First-principles data

Calculations on Ca4TeSe3 [R3m] with r2SCAN+rVV10 yield an energy of formation of -1.9 eV/atom.

Calculations on Cu<sub>2</sub>S<sub>4</sub>TaTl [Ama2] with DFT-r2SCAN yield a net moment of 0.0 μB/atom.